First-principles data

Compound & Space group & System & Method & Remark & Ionization energy [eV] \\
\hline
Pb2Sn2S3Se & P4mm & (110) surface, 5.9 Å film & DFT-LDA & - & 4.8 \\
MgCd₂Se₂Te (112̄0) & P3m1 & 8.7 Å film & r2SCAN meta-GGA & - & 5.9 \\
ordered GaSe₀.₅S₀.₅ & - & N_S in a sheet, 1 in 8 & DFT (PBEsol) & - & 5.7 \\
Sr2Pb & Pnma & (001) surface, 10.1 Å film & r2SCAN+SOC & - & 2.6 \\
barium magnesium fluoride (010) & Cmcm & 14.4 Å film & DFT-LDA & - & 8.5 \\
rubidium hydrosulfide (112̄0) & R3m & 15.5 Å film & HSE06 hybrid DFT & - & 5.3 \\
HgZn4S3Se2 & Imm2 & (100) surface, 7.9 Å film & HISS & - & 6.6 \\
strontium iron niobate (010) & P2₁/c & 11.1 Å film & HISS & not the ground state & 7.0 \\
Sn2GeSi & P21/m & (010) surface, 6.4 Å film, hydrogen-capped & HSE06 hybrid DFT & - & 5.0 \\
ScSbTe (001) & Pnma & 14.5 Å film & HSEsol & doubtful: this k-mesh is coarse for a metal & 4.9 \\
SrH₄N₂ (001) & I4₁/amd & 5.5 Å film & optPBE-vdW & - & 4.0 \\
magnesium zirconate (112̄0) & R3̄ & 5.3 Å film & OFR2 & - & 6.6 \\
ordered Ba₀.₅Ca₀.₅As (112̄0) & P6̄m2 & 11.8 Å film & HISS+SOC & - & 3.1 \\
ordered Ga₀.₂Al₀.₈As₀.₂Sb₀.₈ (112̄0) & R3m & 4.3 Å film & r2SCAN meta-GGA & - & 5.4 \\
ordered In₀.₄Al₀.₆As (010) & Cm & 6.2 Å film & HSE06 hybrid DFT & - & 5.6 \\
GaAl4PAs4 & Imm2 & (100) surface, 6.0 Å film & HSE12s+SOC & - & 5.9 \\